Computed values

* monoclinic hafnium oxide, chromium substituting for hafnium, ground-state configuration in each charge state: HSE06 (remark: the supercell may bias an open shell's anisotropy; not checked against measurements) rate of change of formation energy with (001) in-plane biaxial tensile strain at charge 0 180 meV/%, slope of defect formation energy vs. axial tensile strain, uniaxial stress in the [100] direction, q = 0 34 meV/%
* beta-gallium oxide (space group C2/m, No. 12), oxygen–gallium divacancy (V_O–V_Ga), ground-state configuration in each charge state: DD-r2SCAN (remark: the supercell may bias an open shell's anisotropy; not checked against measurements) rate of change of formation energy with (001) in-plane biaxial tensile strain at charge 0 146 meV/%, slope of defect formation energy vs. axial tensile strain, uniaxial stress in the [100] direction, q = 0 26 meV/%
* monoclinic zirconia, iridium substituting for zirconium, ground-state configuration in each charge state: DD-r2SCAN (remark: the spin is unsure; the supercell may bias an open shell's anisotropy; not checked against measurements) strain derivative of the defect formation energy, dE_f/dε, for biaxial tension in the (001) plane, q = +1, E_F at the VBM 160 meV/%, ∂E_form/∂ε for [100] uniaxial loading with free lateral relaxation, tensile strain positive, charge +1, Fermi energy at the VBM 41 meV/%
* α-quartz silica, phosphorus–nitrogen complex (P_Si–N_O), ground-state configuration in each charge state: r2SCAN (remark: the supercell may bias an open shell's anisotropy; not checked against measurements) strain derivative of the defect formation energy, dE_f/dε, for biaxial tension in the (001) plane, q = +1, E_F at the VBM 37 meV/%, minimum ∂E_form/∂ε over orientations, uniaxial tension along [100] with lateral relaxation, charge state +1, Fermi level at E_v 2 meV/%, max. dE_f/dε over orientations (uniaxial stress ∥ [100], tensile ε > 0, q = +1, E_F = E_VBM) 33 meV/%
* corundum (alumina), ruthenium substituting for aluminum, ground-state configuration in each charge state: DD-r2SCAN (remark: the supercell may bias an open shell's anisotropy; not checked against measurements) strain derivative of the defect formation energy, dE_f/dε, for biaxial tension in the (001) plane, q = +1, E_F at the VBM -75 meV/%, minimum ∂E_form/∂ε over orientations, uniaxial tension along [100] with lateral relaxation, charge state +1, Fermi level at E_v -37 meV/%, max. dE_f/dε over orientations (uniaxial stress ∥ [100], tensile ε > 0, q = +1, E_F = E_VBM) -10 meV/%